HfTaC₂ (R3̄m, no. 166); PBE; DOS near EF (about ±0.2 eV) 0.221 states/eV per atom
AgCu₄CoSn₂ (R3m, no. 160); PBEsol; DOS near EF (about ±0.2 eV) 0.473 states/eV per atom
SrTaNb2O6 (Amm2); PBE (remark: doubtful); DOS near EF (about ±0.2 eV) 0.339 states/eV per atom
Au₃CdSn (P3m1, no. 156), +3.6% shear strain between [11-20] and [0001]; PBEsol; DOS near EF (about ±0.2 eV) 0.287 states/eV per atom; elastic strain energy 2.207 meV per atom; shearing stress 0.878 GPa
orthorhombic platinum silicide; r2SCAN; DOS near EF (about ±0.2 eV) 0.211 states/eV per atom
InGaAsBi (P3m1, no. 156); PBE (remark: doubtful); DOS near EF (about ±0.2 eV) 0.218 states/eV per atom
Re₃Se₅S, sheet; LDA; DOS near EF (about ±0.2 eV) 0.889 states/eV per atom; maximum local spin moment 0.005 μ_B
CsCl-type ruthenium aluminide, +2.4% biaxial strain in the (001) plane; PBEsol; DOS near EF (about ±0.2 eV) 0.786 states/eV per atom; mean Fermi velocity ⟨vF⟩ 5.556 10⁵ m/s; average in-plane normal stress (+ tensile, − compressive) 7.891 GPa
MoVS₃Te, sheet, +2.4% biaxial strain in its plane; PBEsol; DOS near EF (about ±0.2 eV) 0.557 states/eV per atom; maximum local spin moment 0.000 μ_B; elastic strain energy 12.01 meV per atom; mean normal membrane stress (tension positive) 2.746 N/m
ordered W₀.₅Mo₀.₅N (P6̄m2, no. 187); PBEsol; DOS near EF (about ±0.2 eV) 0.429 states/eV per atom
MoReS4 (P-6m2), at 1 GPa; optB88-vdW; DOS near EF (about ±0.2 eV) 0.643 states/eV per atom
LiScCu₂O₄ (P4/mmm, no. 123); PBE; DOS near EF (about ±0.2 eV) 0.205 states/eV per atom
SnMoSe₄ (P3m1, no. 156), on the lattice of SnMoS4; vdW-DF-C09 (remark: doubtful); DOS near EF (about ±0.2 eV) 0.194 states/eV per atom
LiBaPrTeO₆ (F4̄3m, no. 216); LDA+U (remark: doubtful); DOS near EF (about ±0.2 eV) 0.769 states/eV per atom; spin polarisation near the Fermi level 100 %; maximum local spin moment 1.980 μ_B
TaWO4 (Cmmm); PBEsol; DOS near EF (about ±0.2 eV) 0.436 states/eV per atom
Zr₃O (P6₃22, no. 182); r2SCAN (remark: doubtful: the average over energy may be far from the value at the Fermi level itself, and can even change the other way); DOS near EF (about ±0.2 eV) 0.615 states/eV per atom
Mg₃Au (P6₃/mmc, no. 194), -0.8% biaxial strain in the (0001) plane; r2SCAN+D3(BJ); DOS near EF (about ±0.2 eV) 0.285 states/eV per atom
TaWMoP₃ (P6̄, no. 174); LDA; DOS near EF (about ±0.2 eV) 0.315 states/eV per atom
RuPdGe₂ (Pmc2₁, no. 26); PBEsol; DOS near EF (about ±0.2 eV) 0.186 states/eV per atom
Fe2Pd3Ag3 (P4mm); LAK; DOS near EF (about ±0.2 eV) 0.775 states/eV per atom; spin polarisation near the Fermi level -67.57 %; maximum local spin moment 3.493 μ_B
PdCo₂RuGe₂ (P6̄m2, no. 187); LDA; DOS near EF (about ±0.2 eV) 0.997 states/eV per atom; maximum local spin moment 0.000 μ_B; spin polarisation near the Fermi level -38.63 %
Lu (P63/mmc); PW91; DOS near EF (about ±0.2 eV) 1.684 states/eV per atom; mean Fermi velocity ⟨vF⟩ 3.100 10⁵ m/s
β-diniobium nitride, -2.4% biaxial strain in the (0001) plane; PBE (remark: doubtful: the k-mesh, or the interpolation on it, may be too coarse); DOS near EF (about ±0.2 eV) 0.365 states/eV per atom
VHfCN (R3m, no. 160); PBE; DOS near EF (about ±0.2 eV) 0.440 states/eV per atom; mean Fermi velocity ⟨vF⟩ 4.098 10⁵ m/s
AgGa (Pm3̄m, no. 221); WC; DOS near EF (about ±0.2 eV) 0.359 states/eV per atom; mean Fermi velocity ⟨vF⟩ 11.59 10⁵ m/s
Ir2GeSi (Pmn21); SCAN; DOS near EF (about ±0.2 eV) 0.490 states/eV per atom
IrCuAl2 (P3m1); PBEsol; DOS near EF (about ±0.2 eV) 0.402 states/eV per atom; mean Fermi velocity ⟨vF⟩ 6.488 10⁵ m/s; direction-averaged Drude plasma frequency 6.639 eV; ħω_p,ab 6.719 eV; free-carrier plasma energy in the c direction 6.478 eV; ρ0λ averaged over transport directions 8.993 10⁻¹⁶ Ω m²
InGaNAs (R3m, no. 160); PBE; DOS near EF (about ±0.2 eV) 0.136 states/eV per atom
ZrTaCN (P3m1, no. 156), -1.5% biaxial strain in the (0001) plane; PBEsol; DOS near EF (about ±0.2 eV) 0.236 states/eV per atom; mean Fermi velocity ⟨vF⟩ 5.370 10⁵ m/s
TiNiSi4 (Amm2), at 7.5 GPa; PBEsol (remark: doubtful: the average over energy may be far from the value at the Fermi level itself, and can even change the other way); DOS near EF (about ±0.2 eV) 0.563 states/eV per atom
α-Ti (P63/mmc); r2SCAN; DOS near EF (about ±0.2 eV) 0.839 states/eV per atom
HfMoS₂Te₂ (P3m1, no. 156), +1.6% biaxial strain in the (0001) plane; rev-vdW-DF2; DOS near EF (about ±0.2 eV) 0.374 states/eV per atom; elastic strain energy 4.260 meV per atom; average in-plane normal stress (+ tensile, − compressive) 1.895 GPa